DFT results

| compound | space group | functional | remark | formation energy referenced to the P$\bar{4}$m2 phases of Na$_{2}$MgZnAs$_{2}$ and Na$_{2}$MgZnSb$_{2}$ [meV atom⁻¹] |
|---|---|---|---|---|
| ordered NaMg$_{0.5}$Zn$_{0.5}$Sb$_{0.25}$As$_{0.75}$ | Fmm2, no. 42 | DFT (PBEsol) | doubtful: the cell and its end members may not have kept one structure | 8.669 |